When BiRuLa$_{3}$ (Pm) is calculated with r2SCAN+rVV10, the Fermi-level DOS including spin-orbit effects is 0.69 per eV per atom.
We ran r²SCAN on Al$_{5}$Au$_{2}$Sr (Immm) and found that its Fermi-level DOS including spin-orbit effects is 0.26 per eV per atom.
We ran r²SCAN on UFe4Al8 (I4/mmm) and found that its Fermi-level DOS including spin-orbit effects is 0.55 per eV per atom.
We ran r²SCAN on Zn$_{16}$IrSc$_{2}$ (R3m) and found that its Fermi-level DOS including spin-orbit effects is 0.39 per eV per atom and its cohesive energy including spin-orbit coupling is 2.24 eV atom⁻¹.
When Ba$_{6}$SbI$_{5}$ (C2/m) is calculated with r2SCAN+rVV10, the Fermi-level DOS including spin-orbit effects is 0.53 per eV per atom.
We ran r²SCAN on Ir$_{3}$Ni$_{2}$V$_{3}$ (Immm) and found that its Fermi-level DOS including spin-orbit effects is 0.87 per eV per atom and its cohesive energy including spin-orbit coupling is 5.67 eV atom⁻¹.
We ran r²SCAN on SrPd3Au9 (C2/m) and found that its Fermi-level DOS including spin-orbit effects is 0.34 per eV per atom.
We ran r²SCAN on Pt$_{4}$La$_{3}$As$_{2}$ (C2/m) and found that its Fermi-level DOS including spin-orbit effects is 0.36 per eV per atom.
When RhVTa$_{2}$ (P4/mmm) is calculated with r²SCAN, the Fermi-level DOS including spin-orbit effects is 0.78 per eV per atom and the cohesive energy including spin-orbit coupling is 6.57 eV atom⁻¹.
We ran r²SCAN on Pt2B (Pnma) and found that its Fermi-level DOS including spin-orbit effects is 0.32 per eV per atom and its cohesive energy including spin-orbit coupling is 5.67 eV atom⁻¹.
We ran r2SCAN+rVV10 on BiLa$_{5}$S$_{4}$ (C2/m) and found that its Fermi-level DOS including spin-orbit effects is 0.53 per eV per atom.
When Sn$_{2}$MnTl$_{3}$Se$_{6}$ (C2/m) is calculated with r2SCAN+rVV10, the Fermi-level DOS including spin-orbit effects is 0.24 per eV per atom.
When Hf2V3Ru (R-3m) is calculated with r²SCAN, the Fermi-level DOS including spin-orbit effects is 0.72 per eV per atom and the cohesive energy including spin-orbit coupling is 5.68 eV atom⁻¹.
We ran r2SCAN+rVV10 on Pd$_{2}$TeSe$_{6}$ (P$\bar{3}$1m) and found that its Fermi-level DOS including spin-orbit effects is 0.41 per eV per atom.
When Ba2AuAs3 (Fmmm) is calculated with r2SCAN+rVV10, the Fermi-level DOS including spin-orbit effects is 0.32 per eV per atom.
We ran r2SCAN+rVV10 on K$_{2}$CsTe$_{2}$ (P2$_{1}$/m) and found that its Fermi-level DOS including spin-orbit effects is 0.05 per eV per atom.
We ran r²SCAN on AgPtLa$_{2}$ (P2$_{1}$/m) and found that its Fermi-level DOS including spin-orbit effects is 0.84 per eV per atom.
We ran r²SCAN on Ir3Te4Se2 (C2/m) and found that its Fermi-level DOS including spin-orbit effects is 0.18 per eV per atom.
We ran r²SCAN on Pt$_{2}$Pd$_{9}$Mn (P4/mmm) and found that its Fermi-level DOS including spin-orbit effects is 1.25 per eV per atom.
When Sn$_{3}$BiTe$_{4}$ (R$\bar{3}$m) is calculated with r2SCAN+rVV10, the Fermi-level DOS including spin-orbit effects is 0.46 per eV per atom.
When SnNi$_{4}$Se$_{8}$ (F$\bar{4}$3m) is calculated with r²SCAN, the Fermi-level DOS including spin-orbit effects is 0.48 per eV per atom.
We ran r²SCAN on Zr4GeC2Sb (P-6m2) and found that its Fermi-level DOS including spin-orbit effects is 0.48 per eV per atom.
When PtBa$_{5}$ (Cm) is calculated with r²SCAN, the Fermi-level DOS including spin-orbit effects is 0.77 per eV per atom.
We ran r²SCAN on Ba5Ca2Ta3O15 (I4/m) and found that its Fermi-level DOS including spin-orbit effects is 0.29 per eV per atom.
When Al$_{3}$Pt$_{12}$Ta (P4/mmm) is calculated with r²SCAN, the Fermi-level DOS including spin-orbit effects is 0.42 per eV per atom and the cohesive energy including spin-orbit coupling is 5.73 eV atom⁻¹.
We ran r²SCAN on Hf2RuAu6 (C2/m) and found that its Fermi-level DOS including spin-orbit effects is 0.35 per eV per atom.
When Sn$_{3}$Zn$_{4}$AuSr$_{2}$ (P$\bar{4}$m2) is calculated with r²SCAN, the Fermi-level DOS including spin-orbit effects is 0.27 per eV per atom.
We ran r²SCAN on Pt$_{3}$Pd$_{2}$La (P6/mmm) and found that its Fermi-level DOS including spin-orbit effects is 0.73 per eV per atom.
When Ta$_{2}$Mn$_{3}$S$_{8}$ (Pbam) is calculated with r²SCAN, the Fermi-level DOS including spin-orbit effects is 0.21 per eV per atom and the cohesive energy including spin-orbit coupling is 4.72 eV atom⁻¹.
We ran r²SCAN on GaAu$_{5}$Mg (P4/mmm) and found that its Fermi-level DOS including spin-orbit effects is 0.31 per eV per atom.
We ran r²SCAN on Pu$_{3}$SrBa$_{4}$O$_{12}$ (Im$\bar{3}$m) and found that its Fermi-level DOS including spin-orbit effects is 0.68 per eV per atom.
When K3ThF8 (Pm-3m) is calculated with r²SCAN, the Fermi-level DOS including spin-orbit effects is 1.21 per eV per atom.